Simulation summary

Mg2C3 in Pnnm, -2% biaxial strain in the (001) plane
functional: LMBJ
remark: doubtful
hole mass (harmonic mean over directions): 1.488 m_e

C7H4BrNS in P21, at 4.5 GPa
functional: r2SCAN+D3(BJ)
hole mass (harmonic mean over directions): 1.838 m_e

monoclinic La2C2P4ClF in Pm, #6
functional: N12
remark: doubtful: the gap is so narrow that the bands may be inverted
hole mass (harmonic mean over directions): 0.456 m_e

orthorhombic sodium diselenide (NaSe) in Cmce, #64
functional: TASK
hole mass (harmonic mean over directions): 0.910 m_e

SrIn2SnO6 in R-3, +1% biaxial strain in the (0001) plane
functional: HSE06
remark: doubtful
hole mass (harmonic mean over directions): 1.773 m_e

trigonal rubidium lithium molybdate (RbLiMoO4) in P31c, #159, +1% (0001) biaxial strain, out-of-plane dimension fixed
functional: HSE06
remark: doubtful
hole mass (harmonic mean over directions): 3.875 m_e

rhombohedral SrAsH in R3m, #160, (0001) plane strained biaxially by +1.5%
functional: r²SCAN
hole mass (harmonic mean over directions): 0.292 m_e
median energy of the optical transitions: 4.627 eV
energy relative to the unstrained cell: 2.197 meV/atom
mean in-plane stress, positive in tension: 1.081 GPa

Ba4Ta2O9 in P63/m, at 4 GPa
functional: optPBE-vdW
hole mass (harmonic mean over directions): 2.772 m_e

trigonal NiPt2Ti3Si3 in P3m1, #156, +1% axial strain in the [11-20] direction
functional: PBEsol
hole mass (harmonic mean over directions): 1.690 m_e
energy relative to the unstrained cell: 0.959 meV/atom
uniaxial stress, positive in tension: 2.093 GPa

hexagonal Na2SeS in P6_3mc, #186, (10-10) plane strained biaxially by +0.8%
functional: r²SCAN
hole mass (harmonic mean over directions): 0.838 m_e
energy relative to the unstrained cell: 0.357 meV/atom
mean in-plane stress, positive in tension: 0.376 GPa

trigonal Pb3P2Se6 in P-3, #147, -2% axial strain in the [1-100] direction
functional: PBEsol
hole mass (harmonic mean over directions): 0.290 m_e
energy relative to the unstrained cell: 0.678 meV/atom
uniaxial stress, positive in tension: -0.376 GPa

tetragonal BiBa2H in P4/nmm, #129
functional: vdW-DF3-opt2
hole mass (harmonic mean over directions): 0.260 m_e
shear modulus (Hill average): 20.61 GPa
Young's modulus (Hill average): 50.57 GPa
elastic constant C11: 58.76 GPa
elastic constant C12: 18.27 GPa

triclinic C18H10Cl2O2S2 in P-1, #2, pressurized to 3 GPa
functional: r2SCAN+D3(BJ)
hole mass (harmonic mean over directions): 3.040 m_e

orthorhombic tantala (Ta2O5) in Pbam, #55
functional: PBEsol
remark: doubtful
hole mass (harmonic mean over directions): 4.907 m_e

orthorhombic Au2CaSiSe4 in I222, #23
functional: PBEsol
remark: doubtful: it relaxed to a cell whose proportions differ from the given one's by over 8%
hole mass (harmonic mean over directions): 0.508 m_e

Y3GaO6 in R3
functional: r2SCAN+D3(BJ)-ATM
remark: doubtful
hole mass (harmonic mean over directions): 2.739 m_e